With rev-vdW-DF2, we obtain for the band of the bend of OH bonded to Hf and Si (mixed with the Si-O stretch of OH bonded to Si; bend of OH bonded to Si; the higher in wavenumber of 2 such; 2 modes per cell) at the reacting site before the step Hf-O-H* + ZnEt2 → Hf-O-ZnEt* + C2H6 (earlier: HfCl4 binds at O-H and loses Cl as HCl, then H2O replaces the grafted group's Cl with OH, releasing HCl (three times)) on OH-terminated α-cristobalite SiO₂(101) with 4.9 single Si-OH groups per nm² (1.6 nm² cell) (remark: not checked against measurements) an IR intensity per cell with the field normal to the surface of 16 km/mol.
Calculations on the band of the bend of SiH bonded to three Si (2 modes per cell) at the reacting site before the step O-H* + O-HfCl3* → (O)2HfCl2* + HCl (earlier: HfCl4 binds at O-H and loses Cl as HCl) on Si(100)-(2×1), with one OH and one H on each dimer, and every OH on the same side of the row (1.2 nm² cell) with r2SCAN+rVV10 (remark: not checked against measurements) yield an IR intensity per cell with the field normal to the surface of 1.2 km/mol.